{"formula": "BiRbCsF6", "sg": "P-31c, No. 163", "xc": "r2SCAN", "electron density of states mass [m_e]": 10, "effective density of conduction states at 300 K [per cm³]": 8.4e+20, "distance to the next conduction band of its spin [eV]": 0.00, "hole density of states mass [m_e]": 21, "effective density of valence states at 300 K [per cm³]": 2.4e+21}
{"formula": "CuFr2F8", "sg": "I4/mmm, No. 139", "xc": "r2SCAN", "electron density of states mass [m_e]": 20, "effective density of conduction states at 300 K [per cm³]": 2.3e+21, "distance to the next conduction band of its spin [eV]": 0.53, "hole mass [m_e]": 22, "hole density of states mass [m_e]": 22, "effective density of valence states at 300 K [per cm³]": 2.6e+21}